{"compound": "beta-Si3N4", "system": "nitrogen-on-silicon antisite defect (NSi), spin state with total moment 1 μB for defect charge +2 and 0 μB for defect charge +1", "method": "HSE", "remark": "a lower electronic state was found; one vibration describes it poorly; from an extrapolated curve; such barriers missed their lab check, and real ones can be far lower", "non-radiative hole-capture barrier by Marcus theory, starting from charge state +1 [eV]": 0.27}
{"compound": "hydroxylated m-ZrO2(-111) with 4.5 × 10¹⁴ bridging OH/cm²", "system": "reaction Ru(tmm)(CO)3 → Ru(tmm)(CO)2* + CO (Ru(tmm)(CO)3 = tricarbonyl(trimethylenemethane)ruthenium) at a full inhibitor layer of bis(dimethylamino)dimethylsilane (bound by SiMe2(NMe2)2 + H* → SiC4H12N* + C2H7N; 2.3 per nm²), 1.33 nm² supercell, gas pressure 10 Pa", "method": "transition-state theory on ωB97M-V//r2SCAN+rVV10", "remark": "not checked against measurements; from a constrained structure, not a true saddle; the reference layer relaxed to a lower form; with estimated vibrations", "log10 of the surface reaction rate constant relative to the adsorbed state, k in s⁻¹, T = 250 °C": -44.7}
{"compound": "elementary step RhCl(PF3)2* + * → RhCl(PF3)* + PF3* on Rh(111)", "method": "harmonic transition-state theory on optB88-vdW//rev-vdW-DF2", "remark": "the same calculation in rev-vdW-DF2 missed its lab check on barriers; it probably has a faster way to split", "log10(k_1/s⁻¹), forward step, T = 200 °C": 11.8, "log10(k_1/s⁻¹), forward step, T = 300 °C": 12.0, "log10(k_1/s⁻¹), forward step, T = 400 °C": 12.2, "log10 of the site-normalized backward rate constant in s⁻¹ at unit coverages, 300 °C": 8.6, "log10 of the fraction of gas-phase collisions with the surface that lead to reaction at 300 °C": 0.0}
{"compound": "amorphous InGaZnO4 (cooled at 3 K/ps)", "system": "In atom (bonded to 6 O; 3.88 Å from the defect) at an O vacancy (charge 0; the missing O was bonded to 2 In and 1 Ga; nearest metals Ga at 1.5 Å, In at 1.8 Å, In at 2.4 Å, Zn at 3.2 Å and Zn at 3.2 Å)", "method": "LAK on r2SCAN geometries", "remark": "such values missed their lab check, which had only other elements; a learned potential made the glass", "nuclear quadrupole interaction constant C_Q(¹¹⁵In) [MHz]": -207}